Simulation summary

A Zr atom (in C6H18N3Zr; bonded to 3 N, and to Ge of the surface) of the adsorbed product of the step Ge-H* + Zr(NMe2)4 → Ge-Zr(NMe2)3* + HNMe2 on H-terminated Ge(100)-(2×1) (one H per dimer atom) (adsorbate coverage of 0.78 per nm²) was studied in r2SCAN+rVV10 (remark: the product may have lower forms), where its shortest bond length Zr-N equals 2.02 Å, its longest bond length Zr-N equals 2.03 Å, its bond length Zr-Ge (to the surface) equals 2.83 Å and its height above the adsorbate-free surface's top heavy atom equals 2.9 Å.